Simulation summary

We ran HSE06 on the vacancy-Sn pair (V_Si–Sn_Ge) in zinc-blende Si0.5Ge0.5 (F-43m, #216) (an ordered alloy, charge -1, spin 1/2, about Cs symmetry, nucleus: Si with 3 Ge at 2.39 to 2.45 Å and 1 Sn at 2.73 Å, 4.25 Å from the atom with the most spin) (remark: sensitive to the k-mesh; rough, as it's sensitive to the k-mesh; the isotropic part lacks core polarization) and found that its isotropic hyperfine constant a(²⁹Si) is 43.4 MHz and its anisotropic ²⁹Si hyperfine constant b (A∥ = a + 2b) is 3.60 MHz. We ran HSE06 on r2SCAN geometries on an In atom (bonded to 5 O; 3.80 Å from the defect) at an O vacancy holding one H (charge +1; as H on metal; the missing O was bonded to 1 In, 1 Ga and 2 Zn; nearest metals Ga at 1.9 Å, Zn at 2.3 Å, In at 2.5 Å, Zn at 2.6 Å and Ga at 3.2 Å) in amorphous phase of In-Ga-Zn-O with 3:2:1 cation stoichiometry (remark: such values missed their lab check, which had only other elements; a learned potential made the glass; includes a lasting rearrangement of the glass) and found that its ¹¹⁵In quadrupolar coupling constant C_Q is 179 MHz. We ran rev-vdW-DF2 on the band of the O-H stretch of OH bonded to Al and Hf (one mode per cell) at the reacting site after the step Hf-O-H* + AlMe3 → Hf-O-AlMe2* + CH4 (earlier: HfCl4 binds at O-H and loses Cl as HCl, then H2O replaces the grafted group's Cl with OH, releasing HCl (three times)) on (101) surface of α-cristobalite SiO2 with 4.9 Q³ silanols/nm² (1.6 nm² cell) (remark: the product may have lower forms) and found that its bond length averaged over the stretching bonds is 0.968 angstrom. We ran HSE06 on the Zn-C pair (Zn_Al–C_N) in AlN (in its lowest form at each charge) (remark: the pair may not be bound; not checked against measurements) and found that its relaxation volume at charge -2, Fermi level at the top of the valence band is 8.9 Å³, its relaxation volume in charge state -2 with the Fermi level at the conduction band minimum is -5.1 Å³, its rate of change of the formation energy with equibiaxial tensile strain in (001), charge -2, Fermi level at the top of the valence band is -421 meV/% and its dE_f/dε (uniaxial stress ∥ [100], tensile ε > 0, q = -2, EF = E_VBM) is -149 meV/%. We ran RPBE//rev-vdW-DF2 on the elementary step N(CH3)2* → CH3NCH2* + H* on the Al/Cu-terminated θ-CuAl2(101) surface and found that its activation energy (Ea) relative to the adsorbed reactant state is 1.59 eV. When the cleavage of the Si–H bond in Si(SiH3)(OH)2-H (Si cluster model) by aqueous NH2O⁻ (3 further explicit waters, etchant at 1 mol/L, associative path) is calculated with PBE0-D3(BJ)/SMD//B3LYP-D4 (remark: this method missed its lab check; the change with temperature is unreliable; a lower path may exist), the log10 of the pseudo-first-order Eyring rate constant per bond in s⁻¹ at 80 °C and 1 mol/L etchant is 2.7. When a Sr atom occupying a Cd lattice site in wurtzite CdSe (P6_3mc, #186) is calculated with DD-RSH-CAM (remark: a further charge may be stable), the single stable charge state of the dopant is 0.00 e. We ran harmonic transition-state theory on r2SCAN+rVV10//rev-vdW-DF2 on WOCl4(a) → WOCl3(a) + Cl(a) on Si-terminated t-WSi2(112) predosed to a coverage of 18.5 W atoms/nm² (1.24 nm² cell) (remark: the same calculation in rev-vdW-DF2 missed its lab check on clean surfaces' barriers; the layer is metastable; may be too fast, as any rise to the separated fragments isn't counted; further bonds break past the saddle) and found that its log10 of the reactive sticking coefficient at 300 °C is 0.0. When a Zn atom (bonded to 4 O; 3.83 Å from the defect) at an O vacancy (charge 0; the missing O was bonded to 4 In; nearest metals In at 1.6 Å, In at 1.9 Å, In at 2.0 Å, In at 2.7 Å and In at 3.6 Å) in amorphous phase of In-Ga-Zn-O with 4:1:1 cation stoichiometry is calculated with r2SCAN (remark: not checked against measurements; a learned potential made the glass; with the core hole its sign may differ), the initial-state chemical shift of the Zn 1s binding energy from its mean in the defect-free film is 0.02 eV and the Zn 1s binding energy shift without final-state effects, relative to the same atom in the absence of the defect is 0.03 eV. When the Zn-Ge pair (Zn_Al–Ge_Al) in alpha-Al2O3 (R-3c, #167) (charge -1, spin 1/2, about C3 symmetry, nucleus: Zn with 6 O at 1.93 to 2.22 Å, part of the defect, 2.8 Å from the atom with the most spin) is calculated with PBEsol on HSE06 geometries (remark: this charge is never the stable one; the isotropic part lacks core polarization), the isotropic part of the zinc-67 hyperfine coupling is -1.20 MHz and the ⁶⁷Zn anisotropic hyperfine constant b (A∥ = a + 2b) is 0.09 MHz. We ran ωB97M-V//r2SCAN+rVV10 on hexafluoroacetylacetone (enol) adsorbed on a free monolayer of WSe2 (coverage 0.66 per nm², intact) (remark: not checked against measurements) and found that its E_ads (negative for stable adsorption) is -0.65 eV. We ran HSE06 on the Si-Ge pair (Si_Y–Ge_Y) in cubic Y2O3 (charge +1, spin 1/2, on the Y site with 6 O at a mean 2.28 Å and the Y site with 6 O at a mean 2.28 Å, about C1 symmetry, nucleus: O with 1 Ge at 1.85 Å and 3 Y at 2.36 to 2.48 Å, 1.85 Å from the atom with the most spin) (remark: this charge is never the stable one) and found that its smallest-magnitude principal value of the ¹⁷O hyperfine tensor is -19.9 MHz, its ¹⁷O HFC principal value Aii (second largest in magnitude) is -20.2 MHz, its oxygen-17 hyperfine interaction tensor eigenvalue farthest from zero is -47.8 MHz and its core contribution to the ¹⁷O Fermi contact term is 6.96 MHz.